Computed values

| crystal | case | theory | remark | result |
|---|---|---|---|---|
| amorphous HfO2 | reaction Hf-O + HF → Hf-F + H-O of one molecule with one Hf-O bond, at one 2.01 Å bond picked as typical, with the attacked Hf bonded to 5 O, and the leaving O to 3 Hf at angles of 104° and 137° to the bond, in the product | r2SCAN+rVV10 | a learned potential made the glass; other bonds change too; the molecule splits at another bond first; the attacked bond doesn't fully break | QTAIM charge of the attacked Hf center 2.66 e; QTAIM charge of the leaving O atom -1.32 e; Bader charge q of the F from the incoming molecule -0.76 e; transferred-H Bader charge 0.61 e |
| amorphous HfSiO4 | reaction Hf-O + HCl → Hf-Cl + H-O of one molecule with one Hf-O bond, at one 2.16 Å bond picked as typical, with the attacked Hf bonded to 7 O, and the leaving O to 1 Si and 2 Hf at angles of 91° and 137° to the bond, before the molecule comes | r2SCAN+rVV10 | a learned potential made the glass | QTAIM charge of the attacked Hf center 2.63 e; QTAIM charge of the leaving O atom -1.49 e |
| Hf2Si2O5N2 (amorphous) | reaction Hf-O + H2O → Hf-OH + H-O of one molecule with one Hf-O bond, at one 1.96 Å bond picked for a low product, with the attacked Hf bonded to 6 O, and the leaving O to 2 Hf at an angle of 147° to the bond, before the molecule comes | r2SCAN+rVV10 | a learned potential made the glass | QTAIM charge of the attacked Hf center 2.64 e; QTAIM charge of the leaving O atom -1.21 e |